According to HISS, Lu substituting for Hf (Lu_Hf) in monoclinic HfO2 (P21/c) (net spin 1 μB at charge 0 and 0 μB at charge -1) (remark: the same atoms are lower as another defect; such values missed their lab check) has an effective phonon energy ħΩ in charge state 0, along the 0/-1 configuration coordinate of 28 meV, a Franck–Condon shift dFC in charge state -1, from the geometry of charge state 0 of 1.43 eV, a Huang–Rhys factor S for relaxation in charge state -1 from the geometry of charge state 0 of 42, an effective phonon energy ħΩ in charge state -1, along the 0/-1 configuration coordinate of 30 meV and a spectral width of the emission at T = 0 K (e⁻ capture, initial q = 0) of 0.55 eV.